DFT results

When Co$_3$Ge (No. 225) is calculated with r2SCAN+rVV10 (remark: doubtful: it includes the strain energy of another functional's geometry), the formation energy is -0.1 eV per atom. When CuNi2Sn (P4/mmm) is calculated with DFT-PBEsol, the formation energy is -0.2 eV per atom. When Sn$_2$OF$_2$ (No. 137) is calculated with DFT-PBEsol, the formation energy is -1.9 eV per atom. When URh2Pb2 (#139) is calculated with rVV10, the formation energy is 0.2 eV per atom. When AgS$_2$TaO$_7$ (No. 63) is calculated with DFT (LDA) (remark: doubtful: it includes the strain energy of another functional's geometry), the formation energy is -1.8 eV per atom. When ScAu$_3$O$_6$ (No. 2) is calculated with AM05, the formation energy is -0.9 eV per atom. When Tl2WBr6 (#225) is calculated with hybrid DFT (HSE06), the formation energy is -0.7 eV per atom. When La3RuSn (Pm-3m) is calculated with hybrid DFT (HSE06), the formation energy is -0.6 eV per atom. When ZnAgSb (No. 186) is calculated with hybrid DFT (HSE06) (remark: doubtful: it includes the strain energy of another functional's geometry), the formation energy is 0.1 eV per atom. When SrRu$_2$Pb$_2$ (No. 139) is calculated with hybrid DFT (HSE06) (remark: doubtful: it includes the strain energy of another functional's geometry), the formation energy is 0.1 eV per atom. We ran r2SCAN-L on TiTa$_4$Re$_5$ (No. 123) and found that its formation energy is -0.5 eV per atom. We ran DFT (r2SCAN) on La$_2$FeCuGe$_2$ (No. 187) and found that its formation energy is -0.6 eV per atom. We ran MACE-MPA-0 (machine-learned potential) on MoW3Te8 (Cm) (remark: doubtful: it includes the strain energy of another functional's geometry) and found that its formation energy is -0.2 eV per atom. We ran rVV10 on TiPt$_2$Se$_5$Te (No. 156) and found that its formation energy is -0.5 eV per atom. When Cu$_5$Zn$_2$Ga (No. 139) is calculated with DFT (r2SCAN), the formation energy is -0.1 eV per atom. When CsNa2P (R3m) is calculated with hybrid DFT (HSE06), the formation energy is -0.3 eV per atom.